Simulation summary

PBEsol run on Hf diffusion along the Σ11 (113)[1-10] symmetric tilt grain boundary in fcc Cu (remark: the same calculation in r2SCAN missed its lab check) finished: energy of the segregated solute minus that at its most stable site in bulk Cu = -0.40 eV